| crystal | symmetry | theory | mean distance from Li to its 12 nearest neighbours [Å] | mean distance from Pt to its 12 nearest neighbours [Å] |
|---|---|---|---|---|
| Ti8LiPtCu2 | C2/m | r²SCAN | 2.797 | 2.807 |